DFT results

crystal; space group; system; functional; remark; substitution energy E_sub [eV]
Sc6Se2S3; C2/m; Cl_S (site 2 of 2), 1/9 substitution; LDA; doubtful: it includes the strain energy of another functional's geometry; 1.66